According to DFT-PBEsol, Hf₄GaSe₈ in No. 216 (fixed Hf₄GaS₈ cell) has a density of states N(E) averaged over approximately EF ± 0.4 eV of 0.345 states/eV per atom.
According to DD-RSH-CAM, MoH3F3 in R3m has a computed direct band gap of 6.211 eV.
According to DFT-PBEsol, Ni₇Al in No. 139 has a density of states N(E) averaged over approximately EF ± 0.2 eV of 1.277 states/eV per atom, a spin polarisation of the electronic states near the Fermi level of -68.16 % and a max. atomic spin moment ms of 0.476 μ_B.
According to SevenNet-0 (machine-learned potential), IrNi6Ag in P4/mmm has a bulk modulus B0 of 191 GPa.
According to DFT (r2SCAN), Li5PTe in P4/mmm has a θD from elastic constants of 424.5 K.
At the DFT (r2SCAN) level, KTlI₂ in No. 166 (2 GPa) shows an electron effective mass of 0.40 m₀.
According to DFT (r2SCAN), WNi₅Al₄ in No. 123 ((001) biaxial strain, ε = -1.5%) has an ε⊥ (normal to the (001) plane) of 2.083 %.
According to MACE-MPA-0 (machine-learned potential), AlPO2Se2 in P1 has a ΔHf of -1.46 eV per atom.